- hydroxylated (-111) face of monoclinic-phase ZrO2 bearing 4.5 bridging OH groups per square nanometer, Cl atom (bonded to Zr of the surface; one of 2 alike) of reacted PCl3 (split into ClP (on O) and 2 × Cl (on Zr)), coverage = 0.75/nm2: HSE06 ΔSCF on r²SCAN+rVV10 geometries (remark: its lab check passed, but had no case like this; other products may be lower) E_B(Cl 2p3/2) (adsorbate-free surface E_vac = 0, calibrated to one experimental line) 202.09 eV
- Al2O3(1-102) (α phase), fluorinated, with 8.2/nm² terminal and 8.2/nm² bridging F, Cl atom (bonded to Al of the surface) of reacted HfCl4 (split into Cl3Hf (on F) and Cl (on Al)), coverage = 0.82/nm2: r²SCAN ΔSCF on r²SCAN+rVV10 geometries (remark: its lab check passed, but had no case like this; the surface is metastable, as it has a lower form; other products may be lower) E_B(Cl 2p3/2) (adsorbate-free surface E_vac = 0, calibrated to one experimental line) 207.85 eV
- TiO2(101) (anatase, clean surface), Cl atom (bonded to Ta; 4.2 Å above the adsorbate-free surface's top heavy atom) of intact adsorbed TaCl5, coverage = 0.86/nm2: HSE06 ΔSCF on r²SCAN+rVV10 geometries (remark: its lab check passed, but had no case like this) E_B(Cl 2p3/2) (adsorbate-free surface E_vac = 0, calibrated to one experimental line) 203.92 eV
- fluorinated (001)-oriented m-HfO2 slab with 7.6 bridge-bonded F atoms per nm², Cl atom (bonded to Al, and to Hf of the surface; one of 2 alike) of intact adsorbed AlCl3, coverage = 0.95/nm2: r²SCAN ΔSCF on r²SCAN+rVV10 geometries (remark: its lab check passed, but had no case like this; one of several forms of this termination; the surface is metastable, as it has a lower form) E_B(Cl 2p3/2) (adsorbate-free surface E_vac = 0, calibrated to one experimental line) 204.83 eV
- bare W(110) slab, Cl atom (in AlCl2; bonded to Al, and to W of the surface) of the adsorbed product of the step AlCl3 → AlCl2* + Cl*, coverage = 0.88/nm2: PBEsol ΔSCF on r²SCAN+rVV10 geometries (remark: its lab check passed, but had no case like this; the product may have lower forms) BE(Cl 2p3/2) relative to the Fermi edge with single-line experimental calibration 198.62 eV